Computed values

Task: estimate the DFT-r2SCAN result for Fe₆Ga₂N [P4/mmm, tetragonal].
Answer: energy of formation -0.11 eV per atom